Simulation summary

- ordered CdAl0.5Ga0.5AsS (#6): DFT (PBEsol) mixing energy relative to CdGaAsS and CdAlAsS in the R3m structure 0.954 meV atom⁻¹